Within r2SCAN+rVV10, (Zn, Ta) co-doped BaZrO3 perovskite (1 Zn and 2 Ta on Zr sites per 8 f.u.) (lowest arrangement found, stress-free, space group P4/mmm) (remark: not checked against measurements; its symmetry isn't settled) is found to have a mean bond length of Ba of 2.934 Å, a shortest bond of Ba of 2.854 Å, an effective coordination number of Ba of 11.8, a largest displacement of Ba from its ideal site of 0.10 Å, a mean bond length of Zn of 2.144 Å and a shortest bond of Zn of 2.059 Å. rs-BaO (16-f.u. supercell, 1 Ba replaced with Mg) (stress-free, space group R3m) was studied in r2SCAN+rVV10 (remark: not checked against measurements), where its mean bond length of Ba equals 2.741 Å, its shortest bond of Ba equals 2.528 Å, its effective coordination number of Ba equals 5.8, its largest displacement of Ba from its ideal site equals 0.18 Å, its mean bond length of Mg equals 1.966 Å and its shortest bond of Mg equals 1.966 Å. the Ruddlesden-Popper phase Ba4Zr3O10 ((001) film at +2% biaxial strain, space group Cmce) was studied in r2SCAN+rVV10 (remark: not checked against measurements), where its mean bond length of Ba equals 2.928 Å, its shortest bond of Ba equals 2.606 Å, its effective coordination number of Ba equals 10.1, its largest displacement of Ba from its ideal site equals 0.04 Å, its mean bond length of Zr equals 2.118 Å and its shortest bond of Zr equals 2.066 Å. Within r2SCAN+rVV10, perovskite BaTiO3 with 4 La for Ba and 4 Al for Ti in 8 formula units (one quasi-random cell, stress-free, space group Cc) (remark: not checked against measurements) is found to have a mean bond length of Ba of 2.795 Å, a shortest bond of Ba of 2.722 Å, an effective coordination number of Ba of 11.9, a largest displacement of Ba from its ideal site of 0.05 Å, a mean bond length of La of 2.692 Å and a shortest bond of La of 2.567 Å. Within r2SCAN+rVV10, perovskite BaTiO3:Ca,Zr (6 Ca_Ba + 6 Zr_Ti per 8 f.u.) (one quasi-random cell, stress-free, space group Cc) (remark: not checked against measurements) is found to have a mean bond length of Ba of 2.816 Å, a shortest bond of Ba of 2.585 Å, an effective coordination number of Ba of 9.8, a largest displacement of Ba from its ideal site of 0.07 Å, a mean bond length of Ca of 2.467 Å and a shortest bond of Ca of 2.288 Å.